We ran HSE06 on r²SCAN geometries on an O atom (bonded to 1 In, 1 Ga and 1 Zn; 2.72 Å from the defect) at interstitial H (charge +1; as a hydroxyl; nearest metals Zn at 2.5 Å, In at 2.8 Å, In at 2.8 Å, Ga at 3.0 Å and In at 3.1 Å) in amorphous InGaZnO4 (cooled at 270 K/ps) (remark: such values missed their lab check; a learned potential made the glass) and found that its ¹⁷O quadrupole coupling constant (C_Q) is 5.04 MHz.

We ran r²SCAN on an O atom (bonded to 2 In and 2 Zn; 3.09 Å from the defect) at an O vacancy (charge +2; the missing O was bonded to 3 In; nearest metals In at 1.9 Å, In at 2.1 Å, In at 2.6 Å, Zn at 2.9 Å and Zn at 3.3 Å) in amorphous In-Zn oxide (In:Zn = 1:1) (remark: such values missed their lab check; a learned potential made the glass) and found that its ¹⁷O quadrupole coupling constant (C_Q) is 3.16 MHz and its quadrupolar asymmetry is 0.60.

We ran r²SCAN on an O atom (bonded to 2 In and 1 Ga; 3.05 Å from the defect) at an O vacancy (charge 0; the missing O was bonded to 3 In; nearest metals In at 1.3 Å, In at 2.2 Å, In at 3.0 Å, Zn at 3.3 Å and In at 3.3 Å) in amorphous oxide with a metal composition of In:Ga:Zn = 5:1:6 (remark: such values missed their lab check; a learned potential made the glass; includes a lasting rearrangement of the glass) and found that its ¹⁷O quadrupole coupling constant (C_Q) is 6.00 MHz and its quadrupolar asymmetry is 0.09.

We ran HSE06 on r²SCAN geometries on an O atom (bonded to 1 In, 1 Ga and 2 Zn at 1.83 to 2.47 Å) in amorphous oxide with a metal composition of In:Ga:Zn = 1:3:6 (no defects, quench #1) (remark: such values missed their lab check; a learned potential made the glass) and found that its ¹⁷O quadrupole coupling constant (C_Q) is 3.11 MHz.

When an O atom (bonded to 1 In, 1 Ga and 1 Zn; to 1 In, 1 Ga and 2 Zn without the defect; 2.93 Å from the defect) at an O vacancy holding one H (charge +1; as H on metal; the missing O was bonded to 3 Ga; nearest metals Ga at 1.8 Å, Ga at 2.0 Å, Ga at 2.1 Å, Ga at 2.8 Å and Ga at 3.4 Å) in amorphous oxide with a metal composition of In:Ga:Zn = 1:4:1 is calculated with r²SCAN (remark: such values missed their lab check; a learned potential made the glass), the ¹⁷O quadrupole coupling constant (C_Q) is 5.44 MHz and the quadrupolar asymmetry is 0.56.

We ran r²SCAN on an O atom (bonded to 2 In and 1 Ga; 2.79 Å from the defect) at an O vacancy holding two H (charge +2; as one H on metal and a hydroxyl; the missing O was bonded to 4 In; nearest metals In at 2.1 Å, In at 2.3 Å, In at 2.6 Å, In at 2.6 Å and In at 3.3 Å) in amorphous oxide with a metal composition of In:Ga:Zn = 4:2:3 (remark: such values missed their lab check; a learned potential made the glass) and found that its ¹⁷O quadrupole coupling constant (C_Q) is 5.12 MHz and its quadrupolar asymmetry is 0.24.

We ran r²SCAN on an O atom (bonded to 3 In and 1 Ga; 3.94 Å from the defect) at interstitial H (charge -1; as a hydroxyl; nearest metals In at 2.3 Å, Zn at 2.4 Å, In at 2.5 Å, Zn at 2.5 Å and In at 2.7 Å) in amorphous oxide with a metal composition of In:Ga:Zn = 4:1:1 (remark: such values missed their lab check; a learned potential made the glass; it may ionize in a larger cell; metals trap two of the electrons, and in HSE06 such forms are almost never as stable as charge +1; the sign means little, as η is near 1) and found that its ¹⁷O quadrupole coupling constant (C_Q) is -2.04 MHz and its quadrupolar asymmetry is 0.91.

When an O atom (bonded to 4 In at 2.16 to 2.29 Å) in amorphous oxide with a metal composition of In:Ga:Zn = 10:1:1 (no defects, quench #2) is calculated with r²SCAN with semicore states (remark: such values missed their lab check; a learned potential made the glass), the ¹⁷O quadrupole coupling constant (C_Q) is -3.36 MHz.

When an O atom (bonded to 2 In and 1 Zn; to 2 In and 2 Zn without the defect; 2.88 Å from the defect) at an O vacancy holding two H (charge 0; as two H on metals; the missing O was bonded to 2 In and 1 Ga; nearest metals In at 1.8 Å, Ga at 2.1 Å, In at 2.4 Å, Ga at 3.1 Å and Zn at 3.4 Å) in amorphous oxide with a metal composition of In:Ga:Zn = 3:1:2 is calculated with HSE06 on r²SCAN geometries (remark: such values missed their lab check; a learned potential made the glass; includes a lasting rearrangement of the glass; the sign means little, as η is near 1), the ¹⁷O quadrupole coupling constant (C_Q) is 5.26 MHz.

When an O atom (bonded to 3 Ga at 1.85 to 1.94 Å) in amorphous In-Ga-Zn oxide (In:Ga:Zn = 1:3:2) (defect-free, quenched sample 1) is calculated with r²SCAN with semicore states (remark: such values missed their lab check; a learned potential made the glass), the ¹⁷O quadrupole coupling constant (C_Q) is 5.16 MHz.

When an O atom (neighbours Zn at 2.00 Å (which has 4 O), In at 2.08 Å (5 O), In at 2.10 Å (6 O), Zn at 2.39 Å (5 O); 2.55 Å from the defect) at an O vacancy holding two H (charge 0; as two H on metals; the missing O was bonded to 2 In and 2 Zn; nearest metals Zn at 1.9 Å, In at 2.1 Å, In at 2.2 Å, Zn at 3.0 Å and Zn at 3.3 Å) in a-In-Zn-O (cation ratio In:Zn = 1:2) is calculated with LAK on r²SCAN geometries (remark: such values missed their lab check; a learned potential made the glass; the sign means little, as η is near 1), the ¹⁷O quadrupole coupling constant (C_Q) is -4.07 MHz and the quadrupolar asymmetry is 0.95.

When an O atom (bonded to 3 In and 1 Zn; to 2 In and 1 Zn without the defect; 4.00 Å from the defect) at an O vacancy holding one H (charge -1; as H on metal; the missing O was bonded to 3 In and 1 Ga; nearest metals Ga at 1.7 Å, In at 2.4 Å, In at 2.6 Å, In at 2.9 Å and In at 3.4 Å) in amorphous oxide with a metal composition of In:Ga:Zn = 3:1:1 is calculated with r²SCAN (remark: such values missed their lab check; a learned potential made the glass; it may ionize in a larger cell; metals trap two of the electrons, and in HSE06 such forms are almost never as stable as charge +1; includes a lasting rearrangement of the glass), the ¹⁷O quadrupole coupling constant (C_Q) is 2.49 MHz and the quadrupolar asymmetry is 0.27.

We ran HSE06 on r²SCAN geometries on an O atom (bonded to 4 In; 3.07 Å from the defect) at an O vacancy holding one H (charge +1; as H on metal; the missing O was bonded to 3 In; nearest metals In at 2.0 Å, In at 2.1 Å, In at 2.2 Å, In at 3.7 Å and In at 3.7 Å) in a-In-Ga-O (cation ratio In:Ga = 3:1) (remark: such values missed their lab check; a learned potential made the glass) and found that its ¹⁷O quadrupole coupling constant (C_Q) is -2.74 MHz.

When an O atom (bonded to 3 Ga; 2.61 Å from the defect) at an O vacancy holding one H (charge -1; as H on metal; the missing O was bonded to 3 Ga; nearest metals Ga at 1.3 Å, Ga at 1.6 Å, Ga at 2.6 Å, Ga at 3.5 Å and Ga at 3.5 Å) in Ga<sub>2</sub>O<sub>3</sub> with an amorphous structure is calculated with LAK on r²SCAN geometries (remark: such values missed their lab check; a learned potential made the glass; metals trap two of the electrons, and in HSE06 such forms are almost never as stable as charge +1), the ¹⁷O quadrupole coupling constant (C_Q) is 6.01 MHz.

When an O atom (bonded to 2 In and 1 Ga at 1.88 to 2.14 Å) in a-In-Ga-O (cation ratio In:Ga = 2:1) (no defects, quench #1) is calculated with HSE06 on r²SCAN geometries (remark: such values missed their lab check; a learned potential made the glass), the ¹⁷O quadrupole coupling constant (C_Q) is 5.78 MHz.